- bare TiN(100) surface, reaction Ru(EtCp)(NC4H4) → C11H12NRu* + H* (by C-H scission, on the surface's metal atoms; Ru(EtCp)(NC4H4) = (ethylcyclopentadienyl)(pyrrolyl)ruthenium) at a full inhibitor layer of butanethiol (bound by BuSH → C4H9S* + ½ H2; 5.6 per nm²), 1.78 nm² periodic slab model: r2SCAN+rVV10 (remark: not checked against measurements; a structure isn't fully relaxed; from a constrained structure, not a true saddle; its electronic state is in doubt; the inhibitors move aside, over an unknown barrier; the reference layer relaxed to a lower form) energy barrier with respect to the adsorbed state 6.33 eV